First-principles data

We ran DFT-PBEsol on RbKAu2C4 [P-4m2] and found that its theoretical band-gap energy is 1.89 eV.

We ran DFT (LDA) on NbNiB [P-62m, no. 189] and found that its theoretical band-gap energy is 0.00 eV.

When Ge5C [P-6m2, no. 187] is calculated with r²SCAN-L, the theoretical band-gap energy is 0.00 eV.

When InGa3Al2P6 [Pmm2, no. 25] is calculated with HSE12, the theoretical band-gap energy is 2.33 eV.

When MnCo2Ga3 [P4/mmm, no. 123] ((110) in-plane biaxial strain of -1.2%) is calculated with DFT-HSE06, the theoretical band-gap energy is 0.00 eV.

When 1T-SiTe2 [P-3m1] is calculated with DFT-r2SCAN, the theoretical band-gap energy is 0.00 eV.

When CdHgZn2S4 [Cm, no. 8] is calculated with DFT-HSE06, the theoretical band-gap energy is 2.03 eV.

We ran DFT-HSE06 on Sr2ScNbO6 [R-3, no. 148] and found that its theoretical band-gap energy is 4.63 eV.

When Ti4GaSn [P-6m2, no. 187] ((11-20) in-plane biaxial strain of -4.5%) is calculated with HSE12s, the theoretical band-gap energy is 0.00 eV.

We ran DFT-HSE06 on PdPtZn10 [C2/m, no. 12] and found that its theoretical band-gap energy is 0.00 eV.

We ran PBEsol+DMFT on TaVTi4Ga2 [I4/mmm, no. 139] (constrained to the TaVMn4Ga2 lattice) and found that its theoretical band-gap energy is 0.00 eV.

When AuPO4 (gold(III) phosphate) [I-4, no. 82] is calculated with HLE16, the theoretical band-gap energy is 1.19 eV.